At the HISS level, a (010)-oriented surface of Zr₆IrCu₅ (Cmmm) (20.4 Å thick layer) shows a work function Φ of 3.8 eV.
At the HSE06 level, a (110) film of CaYS₂ (~11 Å thick ({100} of the parent cubic lattice)) (remark: doubtful) shows a work function Φ of 1.9 eV.
At the HSE06 level, the (100) surface of Be4B (P4/nmm) (8.3 Å film) shows a work function Φ of 4.9 eV.
At the PBEsol level, the (100) surface of Pd2Au3Sn2 (C2/m) (9.2 Å film) shows a work function Φ of 4.7 eV.
According to PBEsol, a (111)-oriented surface of fluorite neptunia (12.3 Å thick layer) (remark: doubtful) has a work function Φ of 3.7 eV.
At the optB86b-vdW level, a (001)-oriented surface of VPd (P4/nmm) (17.8 Å thick layer) shows a work function Φ of 5.1 eV.
At the PBEsol level, a (112̄0)-oriented surface of Pt₂NiCuAl₆ (P3m1) (8.3 Å thick layer) shows a work function Φ of 4.8 eV.
According to WC, the (100) surface of Ta2WB2 (P4/mbm) (18.2 Å film) has a work function Φ of 4.3 eV.
At the PBEsol level, the (110) surface of MgScGa (F-43m) (6.8 Å film) shows a work function Φ of 3.9 eV.
According to HISS, a (101̄0)-oriented surface of SrCu₃ (P6₃/mmc) (10.8 Å thick layer) has a work function Φ of 3.4 eV.
At the PBEsol level, a (001)-oriented surface of Zr₂CuSi₄ (Cmcm) (9.2 Å thick layer) shows a work function Φ of 4.4 eV.
At the PBEsol level, a (110)-oriented surface of Zr₄NS (I4₁md) (8.4 Å thick layer) shows a work function Φ of 3.2 eV.
At the r²SCAN level, a (100)-oriented surface of rammelsbergite (nickel diarsenide) (Pnnm) (11.8 Å thick layer) shows a work function Φ of 4.8 eV.
According to rVV10, a (110)-oriented surface of FePt₂ (I4/mmm) (9.6 Å thick layer) has a work function Φ of 5.4 eV.
According to HSE12s, a (110)-oriented surface of Pd₅Zn₄Al (P4/mmm) (6.6 Å thick layer) has a work function Φ of 4.6 eV.
According to LDA, a (101̄1)-oriented surface of Mg₃Au₂Ag₂ (R3̄m) (11.7 Å thick layer) has a work function Φ of 3.9 eV.
At the r2SCAN+SOC level, the (100) surface of SrCuGaN (P4/nmm) (11.2 Å film) shows a work function Φ of 2.7 eV.
At the PBEsol level, a (110)-oriented surface of Pt₂Pd (I4/mmm) (3.9 Å thick layer) shows a work function Φ of 5.7 eV.
At the LDA level, a (100)-oriented surface of PdAu₂Al₆ (Immm) (6.3 Å thick layer) shows a work function Φ of 4.8 eV.
According to r²SCAN, a (100) film of WPt₂Ni (~10 Å thick ({110} of the parent tetragonal lattice), outermost Ni replaced by Mn) has a work function Φ of 4.9 eV.
At the r²SCAN level, a (110)-oriented surface of LaZnSi (I4₁md) (6.0 Å thick layer) shows a work function Φ of 3.4 eV.
According to r²SCAN, the (110) surface of YScCu (I4mm) (7.0 Å film) has a work function Φ of 3.0 eV.
At the HSE06 level, the (110) surface of VW8 (I4/mmm) (13.3 Å film) shows a work function Φ of 4.9 eV.
According to r2SCAN+SOC, a (010)-oriented surface of CaAgGe₂ (P2₁/m) (8.5 Å thick layer) has a work function Φ of 4.0 eV.
According to r2SCAN+rVV10, the (100) surface of CoAu8 (I4/mmm) (17.4 Å film) (remark: not the ground state) has a work function Φ of 5.0 eV.
At the r²SCAN level, a (010)-oriented surface of La₂AlSi (Pmc2₁) (6.1 Å thick layer) shows a work function Φ of 3.2 eV.
At the BLYP level, a (100) film of LaIrSn₃ (film thickness ~10 Å, plane indexed on the ordered lattice) shows a work function Φ of 3.8 eV.
At the WC level, a (010)-oriented surface of ordered InP₀.₅Sb₀.₅ (P2₁/m) (11.0 Å thick layer) shows a work function Φ of 4.2 eV.
At the vdW-DF3-opt1 level, a sheet of As₃Se₄ (R3̄m) (2-layer stack) shows a work function Φ of 4.7 eV.
According to HSE06, a (100)-oriented surface of Y₂Sc₂Ge₂N (I4/mmm) (10.6 Å thick layer) has a work function Φ of 3.4 eV.
According to r2SCAN+SOC, the (110) surface of Au5Zn2Al2 (C2/m) (8.2 Å film) has a work function Φ of 4.7 eV.
At the r²SCAN level, the (010) surface of RhCoCuAl3 (Amm2) (10.4 Å film) shows a work function Φ of 4.8 eV.